DFT results

1. intermediate in the aqueous cleavage of the Si-F bond of SiH2(SiH3)-F (a cluster model of silicon after a halogen's etch) by OH⁻, 3 further explicit waters, etchant at 1 mol/L, associative path; at this point: adduct: ωB97M-V/SMD//B3LYP-D4 Si-F Wiberg bond order (bond to the leaving group) 0.35, intrinsic atomic orbital charge on the central Si 0.92 e, intrinsic atomic orbital charge on the leaving F -0.68 e, Si-O Wiberg bond order (new bond) 0.52
2. unsupported 5-cation-layer (101) slab cleaved from ferroelectric o-HfO2 (Pca21), polar axis [001], no adsorbates: one-shot HSE06 on r²SCAN+rVV10 orbitals and geometries (remark: not checked against measurements) energy of the crystal that it was cut from relative to the bulk monoclinic (P21/c) phase 71.9 meV per cation
3. C1 Si1 (space group P63mc), Cu occupying an interstitial site at the (4,4)-type quadruple Shockley SF parallel to (0001), 4H stacking, Zhdanov indices ordered towards the Si face, total charge +1 e: PBEsol on rescaled r²SCAN geometries (VASP) (remark: not checked against measurements; uncertain by about 0.01 eV from the potential step across the fault) segregation energy (on the lowest site in or beside the fault, negative if bound, from the side of the polar fault on which the guest's energy is lower) 0.046 eV
4. clean (110)-oriented RuAl surface, surface Al atom (bonded to 6 Ru and 4 Al, and to Cl of the adsorbate; level with the adsorbate-free surface's top heavy atom; one of 2 alike) beside reacted SnCl4 (split into Cl2Sn (on Ru) and 2 × Cl (on Al and Ru)), coverage 1.00 × 10¹⁴ cm⁻²: r²SCAN ΔSCF on r²SCAN+rVV10 geometries (remark: its lab check passed, but had no case like this; its calibration, in a metal, may not carry over; other products may be lower) core-level Al 2p3/2 binding energy (from the Fermi level, calibrated to one measured line) 72.32 eV
5. clean tungsten (110) surface, reaction [CH3S]* + HfCl4 → Cl* + [CH3S]HfCl3 at a full inhibitor layer of methanethiol (bound by MeSH → CH3S* + ½ H2; 8.1 per nm²), A = 1.48 nm² per cell: rev-vdW-DF2//r²SCAN+rVV10 (remark: not checked against measurements; from a constrained structure, not a true saddle) transition-state energy (relative to the separated reactants) 1.64 eV, activation barrier (from the adsorbed state) 2.03 eV
6. WHCl4⁻ formation by electron attachment to gas-phase WHCl5 with loss of a neutral chlorine atom: PBE0-D3(BJ)//ωB97X-D3(BJ) (remark: not checked against measurements) thermochemical threshold energy at 0 K -0.75 eV
7. clean molybdenum (110) surface, reaction Ru(EtCp)2 → C14H17Ru* + H* (by C-H scission; Ru(EtCp)2 = bis(ethylcyclopentadienyl)ruthenium) at a full inhibitor layer of bis(dimethylamino)dimethylsilane (bound by SiMe2(NMe2)2 → SiC6H17N2* + ½ H2; 2.0 per nm²), less one molecule per cell,, 1.54 nm² periodic slab, gas held at 10 Pa: transition-state theory on rev-vdW-DF2//r²SCAN+rVV10 (remark: not checked against measurements; an unconfirmed saddle; assumes that the H is carried off; the inhibitors move aside, over an unknown barrier; with estimated vibrations) log10 of the net rate per site in s⁻¹, ignoring competing reactions (150 °C) 4.2, log10 of the net rate per site in s⁻¹, ignoring competing reactions (250 °C) 4.1, log10 of the net rate per site in s⁻¹, ignoring competing reactions (350 °C) 4.1
8. amorphous In-Ga-Zn oxide (In:Ga:Zn = 1:1:4), O atom (bonded to 4 Zn; 3.56 Å from the defect) at an O vacancy holding one H (charge +1; as H on metal; the missing O was bonded to 4 Zn; nearest metals Zn at 2.1 Å, Zn at 2.3 Å, Zn at 2.4 Å, Zn at 2.6 Å and Zn at 3.3 Å): r²SCAN (remark: such values missed their lab check; a learned potential made the glass; includes a lasting rearrangement of the glass) quadrupole coupling C_Q of ¹⁷O -2.15 MHz, field-gradient asymmetry η 0.71
9. sublimation 1/2 Hf2(NMe2)8(s) → HfC8H24N4(g), crystalline molecular solid, C2/c symmetry, primitive-cell Z = 2: rev-vdW-DF2 (remark: this method missed its lab check on differences between like compounds; this functional's sublimation energies depend on the pseudopotentials) static sublimation energy (no vibrations) 104.5 kJ/mol, sublimation enthalpy at 298 K 97.7 kJ/mol
10. Al3 Ru2 (space group I4/mmm), Al-on-Ru antisite defect: RPBE + defect scattering theory (remark: not checked against measurements) residual resistivity in the dilute limit (averaged over directions) 44.7 μΩ cm per at.%
11. GaN(0001) surface with 75% of the surface Ga sites terminated by NH2 and 25% by NH3, band of the scissor of NH2 bonded to Ga (the 3rd highest in wavenumber of 4 such; 2 modes per cell), in-plane cell area of 1.0 nm²: PBEsol (remark: not checked against measurements; the slab has an unscreened polarization field) infrared intensity (per cell, field normal to the surface) 0.0 km/mol
12. gaseous Ga(O2CH), name: (formato)gallium: CCSD(T)//ωB97X-D3(BJ) (remark: not checked against measurements) vertical ionization energy 9.64 eV, adiabatic ionization energy 9.35 eV, adiabatic electron affinity (the anion is rearranged) 0.10 eV, anion vertical detachment energy (the anion is rearranged) 0.68 eV
13. a-InGaZnO4 (cooling rate 3 K/ps), Zn atom (bonded to 5 O; 2.90 Å from the defect) at an O vacancy holding two H (charge +2; as one H on metal and a hydroxyl; the missing O was bonded to 1 In, 1 Ga and 1 Zn; nearest metals In at 2.0 Å, Ga at 2.0 Å, Zn at 2.5 Å, Zn at 2.9 Å and Ga at 2.9 Å): HSE06 on r²SCAN geometries (remark: such values missed their lab check; a learned potential made the glass) quadrupole coupling C_Q of ⁶⁷Zn -15.7 MHz
14. charge-compensated La-doped tetragonal Hf0.5Zr0.5O2 (P42/nmc) with La on 6.25% of cation sites and vacancies on 1.56% of O sites, in-plane lattice fixed to the polar phase's (111) plane at -1% biaxial strain, most stable orientation of this phase, one Hf15Zr15La2O63 special quasirandom structure: r²SCAN+rVV10 (remark: the tetragonal cell is distorted, and is tetragonal only on average) mean Bader charge of La 2.15 e, mean Bader charge of Hf 2.73 e, mean Bader charge of Zr 2.69 e, mean Bader charge of O -1.36 e
15. F-43m phase of InAs with P-for-As substitution at 6.25% of the As positions (doping level 1.1×10²¹ cm⁻³), uncharged dopants in a regular array, lattice held at its r2SCAN+rVV10 size and shape before doping, -43m symmetry at the dopant: r²SCAN (remark: not checked against measurements) mean nearest-neighbor distance of P 2.574 Å, displacement of P from the lattice site 0.00 Å, mean nearest-neighbor distance of the replaced atom in the undoped host 2.634 Å
16. rutile TiO2 with 2 Ti replaced by Ga and 1 oxygen vacancy in a supercell of 8 formula units, (110) film strained to lattice-match MoO2, minimum-energy configuration among those sampled, P1 space group: LDA (remark: not checked against measurements; for one orientation of the dopants) strain energy relative to the stress-free cell 184.2 meV per formula unit, mean in-plane stress (positive if tensile) -5.0 GPa, strain imposed on the film's plane through the basal lattice constant (positive if tensile) 5.82 %, strain imposed on the film's plane through lattice constant c (positive if tensile) -6.38 %